Simulation summary

rSCAN predicts that Nb2PtCo3 (space group R-3m) (+2% uniaxial strain along [1-100]) has a density of states N(E) averaged over approximately EF ± 0.2 eV of 1.443 states/eV per atom.
PBEsol gives orthorhombic RhPd₅ (space group Cmmm) a density of states N(E) averaged over approximately EF ± 0.2 eV of 2.028 states/eV per atom, a modulus of rigidity (Hill average) of 66.75 GPa, a VRH Young's modulus of 181.7 GPa, an isotropic Poisson ratio (VRH) of 0.361, a speed of sound (longitudinal, polycrystalline) of 5.008 km s⁻¹ and a S-wave velocity of the polycrystalline material of 2.336 km s⁻¹.
SCAN predicts that cubic TiMo₃ (space group Fm3̄m) has a density of states N(E) averaged over approximately EF ± 0.2 eV of 0.779 states/eV per atom and a mean Fermi velocity ⟨vF⟩ of 5.804 10⁵ m/s.
r2SCAN predicts that orthorhombic Fe₂PdAl₂B₂ (space group Cmmm) (-2.4% (001) biaxial strain, out-of-plane dimension fixed) has a density of states N(E) averaged over approximately EF ± 0.2 eV of 0.284 states/eV per atom, a spin polarisation in the vicinity of the Fermi level of 12.24 % and a largest local spin magnetic moment μ_spin of 1.490 μB.
SCAN+rVV10 gives orthorhombic Ca₂Ir₂Al (space group Immm) (under uniaxial strain of +1.5% in the [001] direction, other dimensions fixed) a density of states N(E) averaged over approximately EF ± 0.2 eV of 0.468 states/eV per atom.
r2SCAN gives Sc2Ir (space group I4/mcm) a density of states N(E) averaged over approximately EF ± 0.2 eV of 1.081 states/eV per atom.
TASK gives tetragonal HfTiNbSn (space group P4mm) (under biaxial strain of -0.8% in the (001) plane) a density of states N(E) averaged over approximately EF ± 0.2 eV of 0.573 states/eV per atom and a mean Fermi velocity ⟨vF⟩ of 4.392 10⁵ m/s.
WC gives Mn2Fe3Ni5 (space group P4/mmm) a density of states N(E) averaged over approximately EF ± 0.2 eV of 1.075 states/eV per atom, a spin polarisation in the vicinity of the Fermi level of 28.35 % and a largest local spin magnetic moment μ_spin of 2.510 μB.
MS-B86bl predicts that orthorhombic YLuSi₂ (space group Amm2) has a density of states N(E) averaged over approximately EF ± 0.2 eV of 0.475 states/eV per atom and a mean Fermi velocity ⟨vF⟩ of 4.864 10⁵ m/s.
LDA predicts that In5Sn2 (space group C2/m) (+1% uniaxial strain along [100]) (remark: doubtful) has a density of states N(E) averaged over approximately EF ± 0.2 eV of 0.454 states/eV per atom.
LDA gives Ti5Fe3 (space group Cmmm) a density of states N(E) averaged over approximately EF ± 0.2 eV of 1.125 states/eV per atom, a modulus of rigidity (Hill average) of 50.58 GPa, a VRH Young's modulus of 139.3 GPa, an isotropic Poisson ratio (VRH) of 0.377, a speed of sound (longitudinal, polycrystalline) of 6.223 km s⁻¹ and a S-wave velocity of the polycrystalline material of 2.768 km s⁻¹.
PBEsol gives rhombohedral Fe₅Co₂Ni (space group R3m) (under biaxial strain of +3.6% in the (0001) plane) a density of states N(E) averaged over approximately EF ± 0.2 eV of 1.085 states/eV per atom, a spin polarisation in the vicinity of the Fermi level of -66.40 %, a largest local spin magnetic moment μ_spin of 2.690 μB, a total energy per atom referenced to zero strain of 37.63 meV per atom and an average in-plane stress (σxx + σyy)/2 (tensile > 0) of 14.16 GPa.
PBEsol predicts that tetragonal CoNi₂Sn (space group P4/mmm) has a density of states N(E) averaged over approximately EF ± 0.2 eV of 1.017 states/eV per atom, a mean Fermi velocity ⟨vF⟩ of 1.715 10⁵ m/s, a spin polarisation in the vicinity of the Fermi level of -66.91 % and a largest local spin magnetic moment μ_spin of 0.772 μB.
r2SCAN gives NiSi (space group Pmmn) (+2.4% shear strain between [100] and [001]) a density of states N(E) averaged over approximately EF ± 0.2 eV of 0.260 states/eV per atom, a mean Fermi velocity ⟨vF⟩ of 6.148 10⁵ m/s, a total energy per atom referenced to zero strain of 2.594 meV per atom and a shear stress σs of 3.040 GPa.
HISS gives CaLuSeS (space group P4mm) a density of states N(E) averaged over approximately EF ± 0.2 eV of 0.237 states/eV per atom.
LDA (VWN) predicts that tetragonal InGa₂ (space group I4/mmm) (under biaxial strain of +3% in the (001) plane) has a density of states N(E) averaged over approximately EF ± 0.2 eV of 0.427 states/eV per atom and a mean Fermi velocity ⟨vF⟩ of 12.98 10⁵ m/s.
GAM predicts that tetragonal Zr₅Ni₂Rh (space group P4̄m2) has a density of states N(E) averaged over approximately EF ± 0.2 eV of 1.026 states/eV per atom.
HSEsol predicts that cubic HfIr₇ (space group Fm3̄m) has a density of states N(E) averaged over approximately EF ± 0.2 eV of 0.417 states/eV per atom.
PBEsol predicts that tetragonal MgHf₃Pt₂ (space group P4/mmm) has a density of states N(E) averaged over approximately EF ± 0.2 eV of 0.776 states/eV per atom, a modulus of rigidity (Hill average) of 43.18 GPa, a VRH Young's modulus of 117.4 GPa, a C11 of 195.2 GPa, a C12 of 143.5 GPa and a C13 of 108.7 GPa.
vdW-DF-C09 predicts that rhombohedral TiAg₂Al₄ (space group R3̄m) has a density of states N(E) averaged over approximately EF ± 0.2 eV of 0.391 states/eV per atom.
HSE06 gives L12 Pt₃Al (+2% (111) biaxial strain, out-of-plane dimension fixed) a density of states N(E) averaged over approximately EF ± 0.2 eV of 0.518 states/eV per atom and a mean Fermi velocity ⟨vF⟩ of 5.294 10⁵ m/s.
PBEsol gives orthorhombic Fe₅PtPdNi (space group Amm2) a density of states N(E) averaged over approximately EF ± 0.2 eV of 0.902 states/eV per atom, a spin polarisation in the vicinity of the Fermi level of -48.52 % and a largest local spin magnetic moment μ_spin of 2.667 μB.
HSE06 predicts that tetragonal Pt₄CoAl₅ (space group P4/mmm) has a density of states N(E) averaged over approximately EF ± 0.2 eV of 0.258 states/eV per atom, a spin polarisation in the vicinity of the Fermi level of 1.77 % and a largest local spin magnetic moment μ_spin of 1.499 μB.
HSE06 gives CoRhNiAg (space group Cmm2) a density of states N(E) averaged over approximately EF ± 0.2 eV of 0.465 states/eV per atom, a spin polarisation in the vicinity of the Fermi level of -41.11 % and a largest local spin magnetic moment μ_spin of 2.157 μB.